Simulation summary

Formula, Space group, Functional, ΔEf [eV atom⁻¹]
monoclinic RhSbAs, "P2₁/c, No. 14", r2SCAN+rVV10, -0.6
MgZn15Be16Te32, I-4m2, HSEsol, -0.5
ZrW2, Fd-3m, r2SCAN, -0.1
CaCrP2O7, P-1, HSE06, -2.6